Computed values

We ran r²SCAN ΔSCF on r²SCAN+rVV10 geometries on a Zr atom (in C9H24N3Zr; bonded to 3 N, and to 2 O of the surface) of the adsorbed product of the step O-H* + Zr(NEtMe)4 → O-Zr(NEtMe)3* + HNEtMe on (101) surface of α-cristobalite SiO2 with a single-silanol density of 4.9 nm⁻² (0.61 nm⁻² coverage) (remark: not checked against measurements; the product may have lower forms; less sure for a transition metal in a compound) and found that its core-level Zr 3d5/2 binding-energy shift (relative to Zr bonded to 4 N in gaseous Zr(NEtMe)4) is 0.88 eV, its initial-state part of the Zr 3d5/2 shift (relative to Zr bonded to 4 N in gaseous Zr(NEtMe)4) is 1.27 eV and its final-state (screening) part of the Zr 3d5/2 shift (relative to Zr bonded to 4 N in gaseous Zr(NEtMe)4) is -0.39 eV.